LAK on r2SCAN geometries predicts that V-substituted SiGe (F-43m, 1.56% V occupancy on the Ge site, 3.7×10²⁰ cm⁻³) (long-range-ordered alloy, regularly spaced neutral dopants, constrained to the pristine r2SCAN cell, no SO coupling) (remark: not checked against measurements) has a mean energy of the majority-spin V d level in the conduction band (above the valence band edge) of 1.50 eV, a bottom of the majority-spin V d level in the conduction band (above the valence band edge) of 1.21 eV, a top of the majority-spin V d level in the conduction band (above the valence band edge) of 1.82 eV, a filling of the majority-spin V d level in the conduction band of 0.0 % and a share on V of the majority-spin V d level in the conduction band of 43 %.